DFT results

HISS run on a-InGaZnO4 containing one V_O, mean over sites (remark: a learned potential made the glass; not checked against measurements; some of its traps are shallow in r2SCAN, and may ionise in a larger cell) finished: trap depth Ec − Et (2+/0) = 0.14 eV, CTL (+2/0) depth from the CBM, including any downhill hop at each charge = 0.04 eV